First-principles data

Within rev-vdW-DF2, Ti(OiPr)4 adsorbed on bare Cu(111) (coverage 0.67 per nm², intact) is found to have a shortest bond from adsorbate O to surface Cu of 2.37 Å.